DFT results

(010)-oriented monoclinic ZrO₂ between two (001)-oriented TiN electrodes with O added at an areal density of 5.5 nm⁻², mean line of the regular Ti atoms inside the electrode in a stack by LAK ΔSCF on r²SCAN geometries (remark: one small model of the interface) → core-level Ti 2p3/2 binding energy (from the Fermi level, calibrated to one measured line) 454.92 eV
bare C54-phase TiSi₂(001), surface Ti atom (bonded to 8 Si; 0.1 Å below the surface's top heavy atom; one of 8 alike) by PBEsol ΔSCF on r²SCAN+rVV10 geometries (remark: its lab check passed, but had no case like this; the thin slab distorts; the surface is metastable, as it has a lower form; its calibration, in a metal, may not carry over) → core-level Ti 2p3/2 binding energy (from the Fermi level, calibrated to one measured line) 453.72 eV
bare, unpassivated (100) TiN, surface Ti atom (bonded to 5 N, and to O of the adsorbate; 0.1 Å below the adsorbate-free surface's top heavy atom) beside intact adsorbed iPrOH, 0.86 nm⁻² coverage by RPBE ΔSCF on r²SCAN+rVV10 geometries (remark: its lab check passed, but had no case like this; its calibration, in a metal, may not carry over) → core-level Ti 2p3/2 binding energy (from the Fermi level, calibrated to one measured line) 454.89 eV
MIM structure with a monoclinic HfO₂(001) dielectric and TiN(111) electrodes, Ti atom (bonded to 1 O at 2.00 Å and 3 N at 2.01 to 2.09 Å; in the electrode's outer plane) in a stack by LAK ΔSCF on r²SCAN geometries (remark: atoms' shifts narrowly missed their lab check; one small model of the interface) → core-level Ti 2p3/2 binding energy (from the Fermi level, calibrated to one measured line) 454.45 eV, core-level Ti 2p binding-energy shift (relative to the mean line inside the electrode) -0.64 eV
pristine anatase TiO₂(101), surface Ti atom (bonded to 7 O; 1.4 Å below the adsorbate-free surface's top heavy atom) beside reacted F2 (split into 2 × F (on Ti)), 0.86 nm⁻² coverage by PBEsol ΔSCF on r²SCAN+rVV10 geometries (remark: its lab check passed, but had no case like this; its calibration, in a metal, may not carry over; other products may be lower; less sure for a transition metal in a compound) → core-level Ti 2p3/2 binding energy (from the vacuum level of the adsorbate-free surface, calibrated to one measured line) 463.12 eV
TiN(111)/orthorhombic Hf₀.₅Zr₀.₅O₂/TiN(111) stack with 5.6 additional O atoms per nm², Ti atom (bonded to 3 N at 2.08 to 2.12 Å, 1 H at 2.14 Å and 3 O at 2.20 to 2.44 Å; bonded to the added H; in the electrode's outer plane that the polarization points away from) at interstitial H (2.2 Å into the orthorhombic Hf0.5Zr0.5O2 from the electrode's outer plane that the polarization points away from) in a stack by r²SCAN ΔSCF (remark: atoms' shifts narrowly missed their lab check; one small model of the interface; the oxide has a head-to-head domain wall) → core-level Ti 2p3/2 binding energy (from the Fermi level, calibrated to one measured line) 455.14 eV, core-level Ti 2p binding-energy shift (relative to the mean line inside the electrode without the defect) -0.01 eV